DFT results

Crystal, System, Method, Remark, Shortest bond length Co-Si [Å], Longest bond length Co-Si [Å], Bond length Co-O (to the adsorbate) [Å]
clean CoSi2(111) surface with Si–Co–Si trilayer termination, "surface Co atom (bonded to 7 Si, and to O of the adsorbate; 0.5 Å below the adsorbate-free surface's top heavy atom) beside reacted CF3COOH (split into OH (on Co and Si) and C2F3O (on Co and Si)), adsorbed at an areal density of 0.91/nm²", r²SCAN+rVV10, other products may be lower, 2.30, 2.37, 2.14